| compound | space group | system | theory | remark | result |
|---|---|---|---|---|---|
| amorphous SiO2 with 4.1 OH per nm² | - | etch step (*O)2SiF(OH) + HF(g) + H2O(g) → (*O)SiF2(OH) + *OH + H2O(g) (HF breaking the Si-O back bond, with H2O as the proton's relay), at a site where one Si atom starts bonded to F at 1.59, O at 1.59, O at 1.61, O at 1.63 Å, 1.45 nm² cell | r²SCAN+rVV10 | not checked against measurements; one patch of a glass that a learned potential made; one site of one small amorphous model; the reference surface relaxed to a lower form; the surface is metastable, as it has a lower form | coadsorption energy of the two molecules before reaction (negative = bound) -1.37 eV; energy of the separated products relative to the separated reactants -0.42 eV; reaction energy from the separated reactants to the separated products, at the best site found -0.73 eV; reaction energy from the separated reactants to the adsorbed products, before desorption -1.14 eV |
| thermal ALD of CuAl2 on Al-terminated θ-CuAl2(001) from [CuCl]3, then Al(N(CH3)2)3, then H2 | - | doses: 10 Pa for 2 s then 100 Pa for 10 s then 100 Pa for 10 s, with 5 s purges | a mean-field microkinetic model on rev-vdW-DF2 (worse than guessing on published processes) | this model missed its lab check; growth from the precursor alone may be false; saturation is unsure, as dense layers rebuild the surface; unlimited, CVD-like growth from an endless supply of gas, off the film's composition, with solid C favoured; the amount may depend on the film's assumed reach | net per-cycle Al growth at 400 °C 30 atoms/nm²; net per-cycle Cu growth at 400 °C 30 atoms/nm² |
| monoclinic palladium diphosphide | C2/c | - | optB88-vdW//rev-vdW-DF2 | not checked against measurements; counts from a falsely ferromagnetic state of an element | ΔH$_f$(298 K) from Pd(s) and P(s, black), harmonic approximation -0.432 eV/atom |
| amorphous In-Ga-Zn oxide (In:Ga:Zn = 1:3:2) | - | Ga atom (bonded to 4 O; 2.98 Å from the defect) at an O vacancy holding two H (charge 0; as two H on metals; the missing O was bonded to 2 In and 1 Ga; nearest metals In at 1.8 Å, Ga at 1.8 Å, In at 2.3 Å, Ga at 3.1 Å and Ga at 3.2 Å) | LAK on r²SCAN geometries | such values missed their lab check; a learned potential made the glass | ⁷¹Ga quadrupolar coupling constant C_Q 14.4 MHz |
| O vacancy in amorphous In–Ga–Zn–O with a cation ratio In:Ga:Zn of 5:1:6 | - | mean over sites, Fermi level at the conduction band minimum, against ½O$_2$ | HSE06 hybrid DFT | a learned potential made the glass; not checked against measurements | E$_f$ (q = +2) 2.74 eV |
| non-crystalline HfSiO$_4$ | - | reaction Hf-O + H2O → Hf-OH + H-O of one molecule with one Hf-O bond, representative scissile bond of 2.07 Å, attacked Hf center 6-fold coordinated by O, departing O 3-fold by Hf, angled 98° and 138° from that bond | r²SCAN+rVV10 | a learned potential made the glass; the attacked bond doesn't fully break | calculated zone-center band gap of the transition-state supercell 4.59 eV; calculated E$_g$(Γ) of the product cell 4.45 eV |
| reduced-density amorphous InGaZnO$_4$ (ρ = 4.75 g cm⁻³) | - | O atom (bonded to 1 In, 1 Ga and 1 Zn; 3.77 Å from the defect) at interstitial H (charge -1; as a hydroxyl; nearest metals In at 2.6 Å, Zn at 2.7 Å, In at 2.7 Å, Ga at 3.0 Å and Ga at 3.1 Å) | r2SCAN meta-GGA | such values missed their lab check; a learned potential made the glass; metals trap two of the electrons, and in HSE06 such forms are almost never as stable as charge +1 | ¹⁷O C_Q 4.03 MHz; asymmetry parameter η of the electric field gradient tensor 0.54 |
| fluorinated bixbyite Y2O3(111), with 3.1 F per nm² | - | ligand transfer F* + Si(CH3)4 → CH3* + SiF(CH3)3, which hands CH3 to a top Y atom (originally bonded to 3 O and 3 F), 1.94 nm² cell | r²SCAN+rVV10 | this method missed its lab check on barriers | activation barrier relative to the adsorbed state 2.85 eV; transition-state energy relative to the separated reactants 2.36 eV; E$_a$,rev (from the adsorbed products) 2.00 eV; overall activation energy with desorption included, taken as the largest climb from any state to a later one 2.85 eV |
| pair of neutral Sr and Ag atoms in vacuum | - | lowest state found, classical two-body scattering using the repulsive portion of V(R), COM collision energy | scalar-relativistic MP2 | not checked against measurements | diffusion cross section at 100 eV 4.82 Å²; diffusion cross section at 300 eV 3.09 Å²; diffusion cross section at 1000 eV 1.77 Å²; diffusion cross section at 3000 eV 0.928 Å² |
| second transition state in the aqueous cleavage of the Ti-N bond of Ti(OH)3-NH2 (a cluster model of the oxidised surface of a nitride of Ti) by H3PO4 | - | 3 further explicit waters, etchant at 1 mol/L, a path on which the metal first binds the new group; at this point: Ti-O forms | ωB97M-V/SMD//B3LYP-D4 | - | WBI(Ti–N_leaving) 0.40; IAO atomic charge at the Ti centre 1.51 e; IAO atomic charge on the departing N atom -0.78 e; forming-bond Ti–O Wiberg index 0.07 |
| orthorhombic titanium disilicide | Fddd | neutral missing Ti atom ($\mathrm{v_{Ti}}$) | optB86b-vdW on r²SCAN geometries | not checked against measurements | formation energy with μ_Ti = E$_{bulk}$(Ti) 3.96 eV |
| reaction Si3H8* → SiH3SiHSiH3* + H* on Ru/Si-terminated CsCl-type RuSi(110) precovered with 1.2 dmbd per nm² | - | 1.7 nm² cell, dmbd: 2,3-dimethylbutadiene | optB88-vdW//rev-vdW-DF2 | the same calculation in rev-vdW-DF2 missed its lab check on clean surfaces' barriers; the surface itself rearranges; the clean surface was searched harder than the layer; the clean surface's cell may differ in width | transition-state destabilization relative to the clean surface, both energies referenced to the gas (positive = less stable) 0.30 eV |
| MgO | Fm-3m | interstitial B, charge +3, no free-carrier scattering, 1e20 defects/cm³, 300 K, relaxation-time approximation | r²SCAN + T-matrix and Boltzmann transport | this method missed its lab check on dopants that give free carriers; the defect's scattering is probably a little low | frequency up to which the spectral thermal conductivity integrates to 50% of κ$_{lat}$ 5.2 THz; cutoff phonon mean free path for 50% accumulation of κ$_{lat}$ 32 nm |
| chlorine-terminated Si(001)-2×1 surface, in-plane strain −3.0% (positive = tensile) | - | reaction GeH4(g) + Cl* → H* + GeH3Cl(g) (exchange with a surface group; the two bonds swap partners) at a surface Si atom, slab model with a 2.22 nm² lateral cell | ωB97M-V//r²SCAN+rVV10 | not checked against measurements | activation barrier relative to the adsorbed state 1.82 eV; transition-state energy relative to the separated reactants 1.66 eV; activation energy of the reverse reaction starting from the adsorbed products 1.37 eV |
| adsorbed Al(CH$_3$)Cl on Co(0001) | - | - | rev-vdW-DF2 | some starts fell apart, so it may be short-lived | Bader charge on the adsorbate (net) 0.52 e; change in work function due to adsorption of one adsorbate per 0.85 nm² -0.19 eV; highest-frequency harmonic mode of the adsorbate 3024 cm⁻¹ |
| interstitial C atom close to the interface between SiO$_2$ and 4H-SiC(11$\bar{2}$0) | - | 0.9 Å into the 4H-SiC from interface 1, bonded to 1 C + 2 Si at charge +2, bonded to 1 C + 3 Si at charge -2 | HSE06 hybrid DFT | one site in one model; this method missed its lab check | C$\bar{1}$3 isotropic hyperfine constant (A$_{iso}$) on the maximum-spin atom, charge state -1 54.4 MHz |